First-principles data

HSE06 on r2SCAN geometries run on Ge in No. 227, Ge primary knock-on atom (PKA), bonded to 4 Ge, 144-atom cell at 0 K, kicked along [-1 0.19 0], 47° from pointing at a bonded neighbour, on a line that passes 1.5 Å from the Ge atom 4.5 Å ahead, one trajectory after a recoil of 20.6 eV (remark: not checked against measurements) finished: trajectory's peak potential energy above that of the defect-free crystal = 18.20 eV
r2SCAN molecular dynamics run on ordered Si0.5Ge0.5 in No. 216, Ge primary knock-on atom (PKA), bonded to 4 Si, 144-atom cell at 0 K, kicked along [-0.08 -1 -0.75], 33° from pointing at a bonded neighbour, on a line that passes 0.6 Å from the Ge atom 3.9 Å ahead, one trajectory after a recoil of 17.2 eV finished: excess potential energy over the defect-free crystal at t = 60.37 fs = 10.89 eV, excess potential energy over the defect-free crystal at t = 91.18 fs = 13.81 eV, excess potential energy over the defect-free crystal at t = 134.94 fs = 13.94 eV, excess potential energy over the defect-free crystal at t = 199.42 fs = 11.06 eV, excess potential energy over the defect-free crystal at t = 296.75 fs = 7.69 eV, excess potential energy over the defect-free crystal at t = 444.75 fs = 8.64 eV